Calculated properties

[GFN1-xTB (tight binding)] As2 B7 N2 P3 in Imm2: bulk modulus = 188 GPa